DFT results

Formula  Symmetry  System  Theory  Density of states within about 0.4 eV of the Fermi energy [states/eV per atom]
Ti4CuGaN2  P-6m2  Au substituting for Cu, 1 in 4  r2SCAN  0.491
Y2IrPdC  P4/mmm  Lu substituting for Y, 1 in 12  vdW-DF-cx  0.411